Simulation summary

Crystal & Space group & measured & Theory & Remark & Density [g/cm³] \\
\hline
Mn1 O12 P3 V2 & C2/c & - & r2SCAN+U & - & 3.35 \\
F6 Nb1 Sr1 & R$\bar{3}$m & - & r2SCAN meta-GGA & - & 2.89 \\
Co3 Si5 Tb2 & Ibam & - & r2SCAN meta-GGA & - & 7.17 \\
Na2HoMoO4(PO4) & Ibca & - & r2SCAN meta-GGA & - & 4.19 \\
NaY(BH$_4$)$_4$ (sodium yttrium borohydride) & Cmcm & - & r2SCAN meta-GGA & - & 1.23 \\
B19 TiPt & - & - & r2SCAN meta-GGA & - & 13 \\
Cs3 F6 Tb1 & Fm$\bar{3}$m & - & r2SCAN meta-GGA & - & 4.52 \\
Au1 In5 Se8 & C2 & - & r2SCAN+rVV10 & - & 5.92 \\
Fe1 O3 Sc1 & P6$_3$/mmc & - & r2SCAN+U & - & 4.38 \\
Tl2UF8 & I4/mmm & - & r2SCAN meta-GGA & - & 5.64 \\
Au1 Fe2 Sc8 & C2/m & - & r2SCAN meta-GGA & elastically unstable & 4.80 \\
Rh2CoSn & I4/mmm & - & r2SCAN meta-GGA & - & 10.8 \\
Au4 Ba2 Mg1 Sn3 & P$\bar{4}$m2 & - & r2SCAN meta-GGA & - & 9.25 \\
Al1 Fe2 O7 Sr2 Y1 & Ima2 & - & r2SCAN+U & - & 4.91 \\
Co3 O12 Rh4 & Im$\bar{3}$ & - & r2SCAN+U & - & 6.55 \\
NpSi$_2$ (neptunium disilicide) & I4$_1$/amd & density = 9.03 g/cm³ (ThSi2 type, X-ray) & r2SCAN meta-GGA & - & 8.55 \\
Al3 Pd4 & R$\bar{3}$ & - & r2SCAN meta-GGA & elastically unstable & 8.40 \\
MoSe$_2$ (molybdenum diselenide) & P$\bar{6}$m2 & MoSe2 (hexagonal, P63/mmc): density = 6.9 g/cm³ (298 K) & r2SCAN+rVV10 & - & 6.61 \\